Relaxed structures from a DFT study of Re on Ge's site in GeSi3 (P-4m2)

They can include metastable forms and reference structures, such as a clean host or a free molecule. Learned potentials proposed many of the starting structures, and made any amorphous part.

A periodic cell (Ge11ReSi36, charge +3), relaxed in HSE06 with forces of up to 0.12 eV/Å left:
48
Lattice="-3.8855 -7.7711 -5.4926 3.8855 -7.7711 5.4926 -7.7711 3.8855 5.4926" pbc="T T T"
Si -5.742 -5.921 -2.875
Si -5.769 -3.958 -1.506
Si -2.022 -3.977 -1.502
Si -5.832 -7.757 -1.392
Si -1.949 -7.762 -1.386
Si -1.903 -11.675 -1.306
Ge -3.885 -11.643 0.009
Ge -7.784 -7.741 -0.008
Ge -3.889 -7.749 -0.007
Ge -7.689 -3.893 -0.036
Ge -3.895 -3.894 -0.023
Si -0.001 -14.156 1.054
Si -3.842 -9.695 1.392
Si 0.036 -9.693 1.44
Si -7.76 -5.819 1.41
Si -3.889 -5.822 1.408
Si -0.014 -5.721 1.396
Si -3.889 -1.955 1.394
Si -7.772 -1.949 1.392
Si -0.02 -1.893 1.635
Si -9.794 -2.069 2.587
Si -1.917 -9.718 2.744
Si -5.803 -9.626 2.678
Si -5.824 -5.808 2.748
Si -1.949 -5.806 2.734
Si -5.834 -1.94 2.729
Si -9.636 -5.846 2.821
Si -2.033 -1.954 2.83
Si -5.824 -7.754 4.117
Si -1.944 -7.754 4.066
Si -5.832 -3.87 4.097
Si -1.948 -3.917 4.13
Si -5.817 0.012 4.077
Si -5.827 -11.457 4.189
Si 1.932 -7.575 4.234
Re -7.771 3.152 5.084
Ge -7.826 0.117 5.36
Ge -3.874 -7.779 5.478
Ge -3.897 -3.876 5.491
Ge -7.761 -3.85 5.496
Ge -7.717 -7.915 5.558
Ge -0.084 -7.733 5.565
Si -3.897 -5.816 6.9
Si -3.878 -1.928 6.888
Si -0.016 -5.758 6.977
Si -5.823 -1.856 8.197
Si -5.754 -5.834 8.321
Si -2.021 -5.793 8.294

A periodic cell (Ge11ReSi36, charge -3), relaxed in HSE06 with forces of up to 0.18 eV/Å left:
48
Lattice="-3.8855 -7.7711 -5.4926 3.8855 -7.7711 5.4926 -7.7711 3.8855 5.4926" pbc="T T T"
Si -1.947 -9.745 -2.715
Si -5.772 -5.816 -2.739
Si -1.947 -5.779 -2.723
Si -1.926 -11.72 -1.426
Si -5.826 -7.761 -1.4
Si -1.933 -7.762 -1.442
Si -5.846 -3.884 -1.382
Si -1.921 -3.824 -1.415
Ge -0.01 -11.816 0.007
Ge -3.865 -11.675 0.008
Ge -7.773 -7.759 -0.003
Ge -3.864 -7.77 0.001
Ge -0.028 -7.77 -0.008
Ge -7.839 -3.871 -0.029
Ge -3.871 -3.863 -0.001
Ge -0.01 -3.732 0.021
Si -0.029 -9.791 1.293
Si -0.048 -5.756 1.293
Si 0.059 -13.827 1.392
Si -3.897 -9.719 1.409
Si -7.791 -5.805 1.398
Si -3.887 -5.82 1.398
Si -7.781 -1.954 1.403
Si -3.842 -1.934 1.42
Si 0.066 -1.713 1.394
Si -1.922 -9.727 2.738
Si -5.844 -5.845 2.747
Si -1.931 -5.832 2.741
Si -5.819 -1.917 2.74
Si -5.843 -9.786 2.775
Si -1.876 -1.947 2.763
Si 1.863 -7.771 3.823
Si -5.847 -7.81 4.07
Si -1.909 -7.784 4.094
Si -5.841 -3.881 4.075
Si -1.944 -3.896 4.099
Si -5.845 0.031 4.08
Si -6.07 -11.665 4.261
Re 3.58 -7.769 5.391
Ge -3.883 -7.783 5.474
Ge 0.072 -7.774 5.489
Ge -3.895 -3.898 5.497
Si -3.88 -5.849 6.89
Si 0.014 -5.841 6.92
Si -3.89 -1.935 6.882
Si -5.888 -5.866 8.134
Si -5.898 -1.911 8.127
Si -1.942 -5.769 8.269

A periodic cell (Ge11ReSi36, charge -2, net moment 1 μB), relaxed in HSE06:
48
Lattice="-3.8855 -7.7711 -5.4926 3.8855 -7.7711 5.4926 -7.7711 3.8855 5.4926" pbc="T T T"
Si -1.955 -9.742 -2.733
Si -5.831 -5.821 -2.726
Si -1.955 -5.808 -2.734
Si -1.921 -11.697 -1.421
Si -5.837 -7.777 -1.413
Si -1.93 -7.774 -1.426
Si -5.861 -3.88 -1.381
Si -1.936 -3.87 -1.404
Ge 0.005 -11.742 0.007
Ge -3.874 -7.766 -0.025
Ge -0.009 -7.786 0.002
Re -11.612 -3.889 0.004
Ge -7.829 -3.884 -0.001
Ge -3.887 -3.881 0.004
Ge -0.004 -3.832 0.01
Si -0.012 -13.707 1.426
Si 0.01 -9.756 1.374
Si -3.869 -9.718 1.361
Si -7.792 -5.834 1.396
Si -3.883 -5.837 1.392
Si 0.005 -5.821 1.373
Si -7.795 -1.95 1.398
Si -3.877 -1.939 1.398
Si -0.011 -1.854 1.413
Si -5.809 -9.733 2.699
Si -1.935 -9.731 2.737
Si -5.839 -5.847 2.738
Si -1.934 -5.847 2.741
Si -5.837 -1.944 2.732
Si -1.939 -1.97 2.765
Si -5.895 -11.671 4.046
Si -5.838 -7.804 4.063
Si -1.919 -7.794 4.082
Si 2.063 -7.796 4.107
Si -5.837 -3.896 4.079
Si -1.954 -3.918 4.098
Si -5.845 0.004 4.068
Ge -3.885 -7.793 5.468
Ge 0.063 -7.799 5.454
Ge -3.898 -3.918 5.499
Ge 0.017 -3.916 5.482
Ge -3.898 -0.006 5.483
Si -3.894 -5.866 6.885
Si 0.02 -5.868 6.869
Si -3.894 -1.952 6.874
Si -5.835 -5.837 8.224
Si -1.925 -5.839 8.196
Si -5.833 -1.975 8.223

A periodic cell (Ge11ReSi36, charge +3, net moment 2 μB), relaxed in HSE06 with forces of up to 0.11 eV/Å left:
48
Lattice="-3.8855 -7.7711 -5.4926 3.8855 -7.7711 5.4926 -7.7711 3.8855 5.4926" pbc="T T T"
Re -3.882 -7.753 -5.46
Si -5.852 -5.835 -2.745
Si -1.946 -11.638 -1.392
Si -5.832 -7.771 -1.392
Si -1.931 -7.77 -1.392
Si -5.843 -3.893 -1.406
Si -1.958 -3.899 -1.399
Ge -3.876 -7.78 -0.034
Ge -7.782 -3.889 -0.004
Ge -3.896 -3.891 -0.023
Si -0.006 -13.548 1.425
Si -3.872 -9.709 1.426
Si 0.009 -9.704 1.42
Si -7.767 -5.838 1.415
Si -3.879 -5.829 1.425
Si 0.003 -5.829 1.416
Si -3.896 -1.956 1.415
Si -0.008 -1.973 1.409
Si -7.772 -1.942 1.404
Si -5.829 -9.698 2.724
Si -1.931 -9.714 2.737
Si -9.699 -5.825 2.732
Si -5.821 -5.832 2.728
Si -1.935 -5.835 2.735
Si -9.697 -1.951 2.73
Si -5.834 -1.952 2.723
Si -1.97 -1.942 2.742
Si -5.833 -11.66 4.064
Si -5.815 -7.764 4.09
Si -1.927 -7.777 4.091
Si 1.95 -7.771 4.085
Si -5.838 -3.884 4.102
Si -1.945 -3.88 4.101
Si -5.835 -0.016 4.08
Ge -3.87 -7.768 5.459
Ge 0.006 -7.767 5.503
Ge -7.759 -7.745 5.458
Ge -7.766 -3.885 5.49
Ge -3.891 -3.894 5.462
Ge 0.001 -3.885 5.471
Ge -7.774 -0.018 5.451
Ge -3.895 -0.009 5.453
Si -3.887 -5.84 6.9
Si -0.007 -5.819 6.913
Si -3.887 -1.93 6.903
Si -5.812 -5.85 8.228
Si -1.954 -5.849 8.222
Si -5.816 -1.92 8.225

A periodic cell (Ge11ReSi36, charge +1, net moment 2 μB), relaxed in DD-RSH-CAM:
48
Lattice="-3.8855 -7.7711 -5.4926 3.8855 -7.7711 5.4926 -7.7711 3.8855 5.4926" pbc="T T T"
Re -3.881 -7.759 -5.436
Si -5.851 -5.834 -2.74
Si -1.951 -11.655 -1.41
Si -5.824 -7.772 -1.405
Si -1.945 -7.769 -1.412
Si -5.852 -3.886 -1.408
Si -1.962 -3.883 -1.41
Ge -3.881 -7.769 0.001
Ge -7.8 -3.889 0.023
Ge -3.899 -3.888 0.001
Si -0.007 -13.559 1.421
Si -3.878 -9.714 1.402
Si 0.002 -9.717 1.41
Si -7.77 -5.839 1.406
Si -3.879 -5.83 1.4
Si 0.01 -5.825 1.407
Si -0.008 -1.97 1.41
Si -7.766 -1.935 1.401
Si -3.886 -1.948 1.399
Si -5.834 -9.701 2.732
Si -1.94 -9.72 2.747
Si -9.707 -5.822 2.744
Si -5.822 -5.83 2.738
Si -1.934 -5.825 2.74
Si -5.824 -1.951 2.738
Si -9.701 -1.946 2.739
Si -1.962 -1.942 2.755
Si -5.871 -11.656 4.079
Si -5.801 -7.772 4.067
Si -1.919 -7.772 4.07
Si 1.984 -7.77 4.091
Si -5.831 -3.891 4.076
Si -1.949 -3.893 4.087
Si -5.814 -0.006 4.062
Ge -7.757 -7.77 5.445
Ge -7.767 0.003 5.441
Ge -3.863 -7.779 5.481
Ge 0.018 -7.772 5.508
Ge -7.77 -3.885 5.487
Ge -3.893 -3.89 5.492
Ge -0.003 -3.881 5.493
Ge -3.886 0 5.488
Si -3.892 -5.839 6.881
Si -0.01 -5.818 6.895
Si -3.885 -1.944 6.883
Si -5.817 -5.848 8.232
Si -1.963 -5.842 8.226
Si -5.811 -1.921 8.232

A periodic cell (Ge11ReSi36, net moment 1 μB), relaxed in DD-RSH-CAM:
48
Lattice="-3.8855 -7.7711 -5.4926 3.8855 -7.7711 5.4926 -7.7711 3.8855 5.4926" pbc="T T T"
Re -3.891 -7.767 -5.481
Si -5.833 -5.826 -2.75
Si -1.94 -11.666 -1.408
Si -5.829 -7.763 -1.411
Si -1.941 -7.778 -1.418
Si -5.838 -3.886 -1.408
Si -1.946 -3.891 -1.411
Ge -3.884 -11.653 0.001
Ge -3.881 -7.768 -0.005
Ge -0.003 -7.771 0
Ge -7.789 -3.889 0
Ge -3.888 -3.887 0
Si 0.008 -13.636 1.404
Si -3.884 -9.709 1.403
Si 0.003 -9.722 1.404
Si -7.773 -5.831 1.402
Si -3.882 -5.83 1.403
Si 0.008 -5.819 1.398
Si -7.766 -1.943 1.395
Si -3.887 -1.939 1.392
Si -0.009 -1.906 1.397
Si -5.838 -9.7 2.74
Si -1.94 -9.716 2.748
Si -9.715 -5.838 2.742
Si -5.829 -5.831 2.743
Si -1.935 -5.822 2.741
Si -9.698 -1.95 2.739
Si -5.826 -1.942 2.738
Si -1.958 -1.933 2.747
Si -5.883 -11.641 4.101
Si -5.82 -7.772 4.079
Si -1.933 -7.768 4.076
Si 1.991 -7.792 4.096
Si -5.833 -3.886 4.076
Si -1.946 -3.884 4.083
Si -5.822 0.001 4.068
Ge -7.765 -7.797 5.481
Ge -3.875 -7.773 5.488
Ge 0.016 -7.768 5.487
Ge -3.89 -3.889 5.494
Ge -7.768 0.023 5.469
Ge -3.888 0.001 5.49
Si -3.881 -5.835 6.891
Si -0.006 -5.827 6.894
Si -3.893 -1.943 6.891
Si -5.817 -5.856 8.231
Si -1.947 -5.825 8.24
Si -5.825 -1.94 8.241

A periodic cell (Ge11ReSi36, charge -1), relaxed in DD-RSH-CAM:
48
Lattice="-3.8855 -7.7711 -5.4926 3.8855 -7.7711 5.4926 -7.7711 3.8855 5.4926" pbc="T T T"
Si -1.954 -9.735 -2.76
Si -5.825 -5.838 -2.745
Si -1.934 -11.678 -1.421
Si -5.828 -7.782 -1.413
Si -1.937 -7.782 -1.434
Si -5.84 -3.901 -1.399
Si -1.941 -3.896 -1.418
Ge -3.872 -7.779 -0.017
Ge -0.011 -7.787 -0.004
Ge -7.794 -3.894 0.001
Ge -3.882 -3.89 -0.001
Si -0.003 -13.673 1.38
Si -3.88 -9.72 1.386
Si 0.003 -9.745 1.386
Si -7.776 -5.842 1.399
Si -3.88 -5.841 1.395
Si 0.006 -5.828 1.381
Si -3.878 -1.952 1.403
Si -7.774 -1.95 1.394
Si -0.002 -1.88 1.36
Si -5.821 -9.731 2.738
Si -1.937 -9.735 2.742
Si -5.829 -5.843 2.74
Si -1.931 -5.839 2.741
Si -5.83 -1.956 2.737
Si -1.931 -1.962 2.747
Si -9.717 -1.945 2.73
Si -5.896 -11.668 4.119
Si -5.822 -7.791 4.068
Si -1.925 -7.79 4.078
Si 1.993 -7.795 4.099
Si -5.831 -3.898 4.082
Si -1.945 -3.903 4.093
Si -5.828 -0.01 4.067
Ge -7.764 -7.822 5.475
Ge -3.876 -7.786 5.478
Ge 0.023 -7.787 5.491
Re 3.869 -7.768 5.479
Ge -3.888 -3.904 5.5
Ge 0.014 -3.902 5.489
Ge -7.771 0.023 5.471
Ge -3.887 -0.01 5.484
Si -3.887 -5.854 6.891
Si -0.001 -5.844 6.893
Si -3.887 -1.949 6.888
Si -5.831 -5.859 8.226
Si -1.944 -5.836 8.234
Si -5.83 -1.952 8.226

A periodic cell (Ge11ReSi36, charge +3), relaxed in DD-RSH-CAM:
48
Lattice="-3.8855 -7.7711 -5.4926 3.8855 -7.7711 5.4926 -7.7711 3.8855 5.4926" pbc="T T T"
Si -5.733 -5.919 -2.885
Si -5.769 -3.961 -1.513
Si -2.019 -3.979 -1.511
Si -5.834 -7.752 -1.399
Si -1.948 -7.757 -1.395
Si -1.897 -11.676 -1.309
Ge -3.882 -11.645 0.007
Ge -7.786 -7.74 -0.008
Ge -3.889 -7.749 -0.01
Ge -7.692 -3.892 -0.04
Ge -3.893 -3.893 -0.026
Si -0.001 -14.174 1.044
Si -3.843 -9.695 1.398
Si 0.038 -9.698 1.442
Si -7.762 -5.816 1.416
Si -3.889 -5.821 1.414
Si -0.011 -5.719 1.399
Si -3.887 -1.954 1.399
Si -7.774 -1.949 1.399
Si -0.021 -1.887 1.635
Si -9.804 -2.067 2.578
Si -1.915 -9.719 2.742
Si -5.803 -9.628 2.682
Si -5.825 -5.807 2.748
Si -1.946 -5.808 2.733
Si -5.834 -1.936 2.729
Si -9.639 -5.846 2.821
Si -2.031 -1.954 2.832
Si -5.826 -7.754 4.114
Si -1.944 -7.756 4.061
Si -5.833 -3.868 4.091
Si -1.948 -3.918 4.126
Si -5.821 0.017 4.073
Si -5.838 -11.457 4.191
Si 1.943 -7.577 4.235
Re -7.771 3.147 5.087
Ge -7.83 0.122 5.365
Ge -3.875 -7.777 5.479
Ge -7.762 -3.851 5.497
Ge -3.899 -3.877 5.493
Ge -7.716 -7.925 5.567
Ge -0.079 -7.732 5.561
Si -3.899 -5.817 6.912
Si -3.879 -1.928 6.897
Si -0.016 -5.76 6.985
Si -5.824 -1.861 8.2
Si -5.758 -5.829 8.326
Si -2.019 -5.784 8.297

A periodic cell (Ge11ReSi36, charge -3), relaxed in DD-RSH-CAM with forces of up to 0.12 eV/Å left:
48
Lattice="-3.8855 -7.7711 -5.4926 3.8855 -7.7711 5.4926 -7.7711 3.8855 5.4926" pbc="T T T"
Si -1.949 -9.746 -2.716
Si -5.773 -5.814 -2.737
Si -1.949 -5.779 -2.723
Si -1.929 -11.725 -1.435
Si -5.825 -7.76 -1.405
Si -1.933 -7.762 -1.449
Si -5.852 -3.881 -1.387
Si -1.928 -3.82 -1.423
Ge -0.012 -11.819 0.003
Ge -3.865 -11.675 0.008
Ge -7.774 -7.76 -0.004
Ge -3.863 -7.769 0.001
Ge -0.029 -7.77 -0.008
Ge -7.845 -3.872 -0.025
Ge -3.876 -3.863 -0.001
Ge -0.013 -3.728 0.016
Si -0.029 -9.794 1.297
Si -0.051 -5.754 1.296
Si 0.056 -13.827 1.397
Si -3.898 -9.719 1.413
Si -7.791 -5.807 1.404
Si -3.887 -5.82 1.402
Si -7.782 -1.952 1.407
Si -3.84 -1.933 1.424
Si 0.063 -1.713 1.398
Si -1.922 -9.726 2.739
Si -5.844 -5.846 2.747
Si -1.931 -5.834 2.743
Si -5.819 -1.916 2.738
Si -5.843 -9.791 2.775
Si -1.876 -1.948 2.766
Si 1.881 -7.771 3.83
Si -5.845 -7.813 4.063
Si -1.902 -7.785 4.091
Si -5.842 -3.881 4.069
Si -1.944 -3.898 4.094
Si -5.845 0.033 4.072
Si -6.075 -11.665 4.258
Re 3.589 -7.769 5.402
Ge -3.879 -7.782 5.472
Ge 0.083 -7.775 5.489
Ge -3.896 -3.899 5.496
Si -3.88 -5.849 6.894
Si 0.015 -5.841 6.924
Si -3.89 -1.935 6.886
Si -5.887 -5.86 8.135
Si -5.898 -1.917 8.127
Si -1.942 -5.764 8.268

A periodic cell (Ge11ReSi36, charge -2, net moment 1 μB), relaxed in DD-RSH-CAM:
48
Lattice="-3.8855 -7.7711 -5.4926 3.8855 -7.7711 5.4926 -7.7711 3.8855 5.4926" pbc="T T T"
Si -1.956 -9.745 -2.732
Si -5.832 -5.825 -2.73
Si -1.952 -5.805 -2.736
Si -1.92 -11.701 -1.421
Si -5.827 -7.774 -1.414
Si -1.927 -7.772 -1.434
Si -5.868 -3.882 -1.387
Si -1.941 -3.866 -1.404
Ge -3.865 -7.764 -0.021
Ge -0.01 -7.787 0
Re -11.633 -3.889 0.005
Ge -7.836 -3.886 0.003
Ge -3.893 -3.879 0.003
Ge 0 -3.826 0.002
Si -0.008 -13.708 1.425
Si 0.007 -9.758 1.375
Si -3.873 -9.72 1.366
Si -7.793 -5.835 1.401
Si -3.883 -5.834 1.394
Si 0.004 -5.819 1.371
Si -7.793 -1.951 1.401
Si -3.878 -1.943 1.405
Si -0.01 -1.853 1.413
Si -5.814 -9.737 2.706
Si -1.935 -9.732 2.738
Si -5.839 -5.853 2.738
Si -1.933 -5.85 2.74
Si -5.838 -1.942 2.736
Si -1.94 -1.964 2.767
Si -5.913 -11.669 4.064
Si -5.824 -7.807 4.063
Si -1.904 -7.795 4.076
Si 2.058 -7.795 4.102
Si -5.841 -3.899 4.07
Si -1.957 -3.92 4.091
Si -5.836 0.007 4.064
Ge -7.757 -7.862 5.494
Ge -3.868 -7.794 5.468
Ge 0.07 -7.802 5.465
Ge -3.901 -3.915 5.495
Ge 0.015 -3.914 5.48
Ge -3.89 -0.005 5.483
Si -3.896 -5.863 6.882
Si 0.012 -5.862 6.875
Si -3.893 -1.952 6.874
Si -5.835 -5.839 8.222
Si -1.934 -5.833 8.202
Si -5.832 -1.972 8.219

A periodic cell (Ge11ReSi36, charge +3, net moment 2 μB), relaxed in DD-RSH-CAM:
48
Lattice="-3.8855 -7.7711 -5.4926 3.8855 -7.7711 5.4926 -7.7711 3.8855 5.4926" pbc="T T T"
Re -3.882 -7.751 -5.458
Si -5.851 -5.835 -2.747
Si -1.945 -11.637 -1.398
Si -5.83 -7.771 -1.398
Si -1.93 -7.77 -1.399
Si -5.846 -3.894 -1.41
Si -1.959 -3.899 -1.403
Ge -3.875 -7.78 -0.033
Ge -7.787 -3.89 -0.005
Ge -3.898 -3.892 -0.022
Si -0.007 -13.553 1.426
Si -3.872 -9.709 1.432
Si 0.009 -9.706 1.425
Si -7.768 -5.838 1.419
Si -3.879 -5.829 1.43
Si 0.004 -5.828 1.421
Si -3.895 -1.955 1.418
Si -0.009 -1.966 1.408
Si -7.772 -1.942 1.407
Si -5.83 -9.7 2.726
Si -1.931 -9.715 2.738
Si -9.701 -5.825 2.729
Si -5.821 -5.832 2.728
Si -1.934 -5.834 2.735
Si -9.698 -1.951 2.728
Si -5.834 -1.952 2.722
Si -1.969 -1.941 2.74
Si -5.843 -11.66 4.063
Si -5.813 -7.765 4.086
Si -1.923 -7.777 4.086
Si 1.959 -7.772 4.084
Si -5.838 -3.883 4.096
Si -1.945 -3.879 4.095
Si -5.835 -0.015 4.075
Ge -3.867 -7.767 5.46
Ge 0.012 -7.766 5.502
Ge -7.758 -7.748 5.458
Ge -7.766 -3.885 5.491
Ge -3.892 -3.894 5.462
Ge 0.001 -3.884 5.472
Ge -7.773 -0.015 5.451
Ge -3.895 -0.009 5.453
Si -3.888 -5.839 6.906
Si -0.007 -5.819 6.918
Si -3.888 -1.93 6.909
Si -5.812 -5.85 8.23
Si -1.955 -5.847 8.223
Si -5.816 -1.922 8.228
